α-gallium mononitride, Ru replacing Ga (Ru_Ga), charge 0, spin 1/2, about Cs symmetry, nucleus: Ga with 4 N at 1.94 to 1.95 Å, 3.24 Å from the atom with the most spin, mean of 2 alike | HSE (remark: the isotropic part lacks core polarization) | Fermi contact term for ⁶⁹Ga: 56.5 MHz | Ga-69 dipolar hyperfine constant A_dip (A∥ = A_iso + 2A_dip): 2.26 MHz